Simulation summary

| Compound | Space group | Case | measured | Method | Remark | Result |
|---|---|---|---|---|---|---|
| RbNbS3 | Cmc21 | - | - | PBEsol | - | lattice constant a 7.025 Å; lattice constant b 12.13 Å; lattice constant c 5.885 Å; density 3.636 g/cm³; mean distance to the nearest neighbour 2.539 Å; shortest distance between two atoms 2.260 Å |
| Ir2ZnAl(110) surface | Fm-3m | film thickness 6.3 Å | - | PBEsol | - | work function 5.07 eV |
| TiCuAl | Imma | substitutional gallium on the aluminum site (Ga_Al), substitution level 1/12 | - | PBEsol | doubtful: it relaxed to a cell whose proportions differ from the given one's by over 8% | density of states within about 0.4 eV of the Fermi level 0.859 states/eV per atom; spin polarisation near the Fermi level -7.12 %; net spin moment of the cell 10.51 μB; largest spin moment on one atom 0.720 μB |
| Si2C(110) surface | I41/amd | film thickness 5.7 Å | - | HSE06 | - | density of states within about 0.2 eV of the Fermi level 0.258 states/eV per atom |
| B2 VRu | Pm-3m | (110) surface, 4.2 Å film | - | SOGGA | - | work function 4.67 eV |
| chalcopyrite AgInS2 | - | substitutional chromium on the silver site (Cr_Ag), substitution level 1/8 | undoped AgInS2 (chalcopyrite, I-42d): band gap 1.9 eV | PBEsol+U | doubtful | calculated widest gap near the Fermi level 0.200 eV |
| ScPd6Sn2(10-10) surface | P-62m | film thickness 12.9 Å | - | SCAN+rVV10 | - | density of states within about 0.2 eV of the Fermi level 0.368 states/eV per atom |
| Y4Rh3Pd | P4/mmm | - | - | HSE06 | - | density of states within about 0.4 eV of the Fermi level 0.440 states/eV per atom |
| Ti2CrIr2CoGa2 | P-4m2 | substitutional vanadium on the chromium site, substitution level 1/4 | - | PBEsol | doubtful | substitution energy -0.12 eV |
| NiCuAl4 | P-3m1 | neutral nickel vacancy defect (Vac_Ni), 24-atom supercell, referenced to the pure elements | - | PET-OMat-S (machine-learned potential) | - | defect formation energy 1.58 eV |
| Sn2Te3 | Pnma | sheet, 1 layer | - | r2SCAN+rVV10 | - | electron affinity 4.95 eV |
| Mg2VI6 | P-31m | isolated sheet, 1-layer | - | HSE06+D3 | - | largest spin moment on one atom 2.674 μB |